Computed values

[rev-vdW-DF2] TiI4 adsorbed on bare Co(0001), coverage 1.19 per nm², intact (remark: partly dissociated, with a bond stretched by over 18%): d_min(Ti_ads-Co_surf) = 2.07 Å